According to RPBE at r2SCAN's lattice, Li incorporated on the Zr sublattice (Li_Zr) in baddeleyite (zirconium(IV) oxide) (C1-symmetric defect with net charge -1) has an average distance between the defect Li atom and 2 neighboring O atoms of 1.989 Å and a d(O–O) at the defect of 1.488 Å.